DFT results

- reaction Ru(EtCp)2* → Ru(EtCp)* + (EtCp)* on Al-terminated RuAl(100) precovered with 4.3 C2H5 per nm², A = 1.61 nm²: harmonic transition-state theory on RPBE//rev-vdW-DF2 (remark: the saddle has no imaginary mode on a rigid slab; DFT didn't follow the whole path; may be too fast, as any rise to the separated fragments isn't counted; the reactant is unbound in this method, so this means little) log10 kf(200 °C) in s⁻¹ -18.4, log10 kf(300 °C) in s⁻¹ -13.0, log10 kf(400 °C) in s⁻¹ -9.1
- reaction IrCp(CO)2* + O* → Ir(CO)2* + cyclo[CH(O)CHCHCHCH]* on Ir(100): harmonic transition-state theory on RPBE//rev-vdW-DF2 (remark: an adsorbate's ring lies on the surface, and has nearly left its metal; a much lower path may exist) log10(kf/s⁻¹) at 200 °C, per site at unit coverages -1.8, log10(kf/s⁻¹) at 300 °C, per site at unit coverages 0.9, log10(kf/s⁻¹) at 400 °C, per site at unit coverages 2.9
- the reaction Si3H8* → SiH3SiHSiH3* + H* on Si-terminated PtSi(011) (axes b < a < c) precovered with 15.8 Si per nm², 1.58 nm² cell: harmonic transition-state theory on r2SCAN+rVV10//rev-vdW-DF2 (remark: the same calculation in rev-vdW-DF2 missed its lab check on clean surfaces' barriers; the surface itself rearranges; the search may have missed a lower arrangement of the layer) log10 kf(200 °C) in s⁻¹ 6.0, log10 kf(300 °C) in s⁻¹ 7.0, log10 kf(400 °C) in s⁻¹ 7.7, log10 of the reaction probability per incident gas molecule at 300 °C -5.0
- the reaction MoHCp(CO)3* → MoH(cyclo[CCHCHCHCH])(CO)3* + H* on Mo(110) precovered with 11.4 O per nm², 1.75 nm² cell: harmonic transition-state theory on optB88-vdW//rev-vdW-DF2 (remark: the same calculation in rev-vdW-DF2 missed its lab check on clean surfaces' barriers; a bond is so stretched that an adsorbate may be little more than its pieces; it may split as it lands; the layer has a lower arrangement that the search missed; the barrier may be far too high, as the path may not begin at the reactant's lowest pose; may be too fast, as any rise to the separated fragments isn't counted) log10 kf(200 °C) in s⁻¹ -11.2, log10 kf(300 °C) in s⁻¹ -7.0, log10 kf(400 °C) in s⁻¹ -4.1
- dissociation RuCl4* → RuCl3* + Cl* on the mixed Ru/Si-terminated RuSi(110) surface (CsCl structure) precovered with 4.1 N(CH3)2 per nm², A = 0.97 nm²: harmonic transition-state theory on optB88-vdW//rev-vdW-DF2 (remark: the same calculation in rev-vdW-DF2 missed its lab check on clean surfaces' barriers; the surface itself rearranges; the layer rearranges into a higher form than its reference, and a lower one may exist; an adsorbed state may be short-lived; the saddle has no imaginary mode on a rigid slab; may be too fast, as any rise to the separated fragments isn't counted) log10 kf(200 °C) in s⁻¹ 7.5, log10 kf(300 °C) in s⁻¹ 8.5, log10 kf(400 °C) in s⁻¹ 9.2
- the reaction Co(tmeda)Cl2* → Co(CH3N(CH2)CH2CH2N(CH3)CH3)Cl2* + H* on Si-terminated CoSi2(111) precovered with 8.1 H per nm², 1.49 nm² cell, tmeda: tetramethylethylenediamine: harmonic transition-state theory on r2SCAN+rVV10//rev-vdW-DF2 (remark: the same calculation in rev-vdW-DF2 missed its lab check on clean surfaces' barriers; an adsorbed state may be short-lived; it may split as it lands; the layer has a lower arrangement that the search missed; the barrier may be far too high, as the path may not begin at the reactant's lowest pose; may be too fast, as any rise to the separated fragments isn't counted) log10 kf(200 °C) in s⁻¹ -17.0, log10 kf(300 °C) in s⁻¹ -11.5, log10 kf(400 °C) in s⁻¹ -7.7
- the reaction SiCl2OCH3* → CH3O* + SiCl2* on Si-terminated HfSi(210) (axes b < c < a): harmonic transition-state theory on r2SCAN+rVV10//rev-vdW-DF2 (remark: the same calculation in rev-vdW-DF2 missed its lab check on barriers) log10 kf(200 °C) in s⁻¹ 5.8, log10 kf(300 °C) in s⁻¹ 7.1, log10 kf(400 °C) in s⁻¹ 8.1, log10 kb (s⁻¹ per site, unit coverages) at 300 °C 8.1
- reaction (Cp)* → cyclo[CCHCHCHCH]* + H* on Al/Cu-terminated η2-CuAl(001) (axes b < c < a): harmonic transition-state theory on rev-vdW-DF2 (remark: this method missed its lab check on barriers) log10 kf(200 °C) in s⁻¹ -0.6, log10 kf(300 °C) in s⁻¹ 1.7, log10 kf(400 °C) in s⁻¹ 3.4, log10 kb (s⁻¹ per site, unit coverages) at 300 °C 2.1
- decomposition of surface-bound CHCCCH to 2 surface-bound CHC fragments on the Rh(100) facet: harmonic transition-state theory on RPBE//rev-vdW-DF2 log10 kf(200 °C) in s⁻¹ 0.4, log10 kf(300 °C) in s⁻¹ 2.7, log10 kf(400 °C) in s⁻¹ 4.3, log10 kb (s⁻¹ per site, unit coverages) at 300 °C -0.8, log10 of the reaction probability per incident gas molecule at 300 °C 0.0
- the reaction HCOOH* → CHOH* + O* on Ru(0001) precovered with 2.0 CH2CHCHCH2 per nm², 1.02 nm² cell: harmonic transition-state theory on optB88-vdW//rev-vdW-DF2 (remark: the same calculation in rev-vdW-DF2 missed its lab check on clean surfaces' barriers) log10 kf(200 °C) in s⁻¹ 3.6, log10 kf(300 °C) in s⁻¹ 5.1, log10 kf(400 °C) in s⁻¹ 6.2
- Al(Me-amd)Cl2 dissociation on Al-terminated NiAl(100) (Al(Me-amd)Cl2* → AlCl2* + Me-amd*), Me-amd: N,N'-dimethylacetamidinate: harmonic transition-state theory on optB88-vdW//rev-vdW-DF2 (remark: the same calculation in rev-vdW-DF2 missed its lab check on barriers) log10 kf(200 °C) in s⁻¹ 5.8, log10 kf(300 °C) in s⁻¹ 7.2, log10 kf(400 °C) in s⁻¹ 8.3, log10 of the reaction probability per incident gas molecule at 300 °C 0.0
- reaction Cu(dmap)2* → Cu(dmap)* + dmap* on Al-terminated θ-CuAl2(001) precovered with 21.9 Cu per nm², 1.83 nm² cell, dmap: 1-dimethylamino-2-propoxide: harmonic transition-state theory on optB88-vdW//rev-vdW-DF2 (remark: the same calculation in rev-vdW-DF2 missed its lab check on clean surfaces' barriers; the surface itself rearranges; a bond is so stretched that an adsorbate may be little more than its pieces; the layer has a lower arrangement that the search missed; the saddle has no imaginary mode on a rigid slab; the layer rearranges into a lower form than its reference; the layer is metastable; may be too fast, as any rise to the separated fragments isn't counted) log10 kf(200 °C) in s⁻¹ 8.9, log10 kf(300 °C) in s⁻¹ 9.5, log10 kf(400 °C) in s⁻¹ 9.9
- reaction NiCp(NO)* → Ni(Cp)* + NO* on Si-terminated NiSi2(111) precovered with 15.6 Ni per nm², A = 1.15 nm²: harmonic transition-state theory on optB88-vdW//rev-vdW-DF2 (remark: the same calculation in rev-vdW-DF2 missed its lab check on clean surfaces' barriers; may be too fast, as any rise to the separated fragments isn't counted) log10 kf(200 °C) in s⁻¹ 3.1, log10 kf(300 °C) in s⁻¹ 4.8, log10 kf(400 °C) in s⁻¹ 6.0, log10 of the reaction probability per incident gas molecule at 300 °C 0.0
- Al(CH3CH(CH2)CH3)I* → AlI* + CH3CH(CH2)CH3* on the Al-terminated D0_23-ZrAl3(110) surface: harmonic transition-state theory on optB88-vdW//rev-vdW-DF2 (remark: the same calculation in rev-vdW-DF2 missed its lab check on barriers) log10 kf(200 °C) in s⁻¹ 6.9, log10 kf(300 °C) in s⁻¹ 7.9, log10 kf(400 °C) in s⁻¹ 8.5, log10 kb (s⁻¹ per site, unit coverages) at 300 °C 11.6
- decomposition of SiHBr2* to SiBr2* and H* on the Sc/Si-terminated (010) surface of ScSi indexed with c < a < b: harmonic transition-state theory on RPBE//rev-vdW-DF2 (remark: an adsorbate has partly split; only an estimate, as no saddle converged) log10 kf(200 °C) in s⁻¹ 10.0, log10 kf(300 °C) in s⁻¹ 10.7, log10 kf(400 °C) in s⁻¹ 11.1
- the reaction SiH3CH3* → CH3* + SiH3* on Ni/Si-terminated NiSi(010) (axes b < a < c): harmonic transition-state theory on optB88-vdW//rev-vdW-DF2 (remark: the same calculation in rev-vdW-DF2 missed its lab check on barriers) log10 kf(200 °C) in s⁻¹ 1.9, log10 kf(300 °C) in s⁻¹ 3.7, log10 kf(400 °C) in s⁻¹ 5.0, log10 of the reaction probability per incident gas molecule at 300 °C -6.2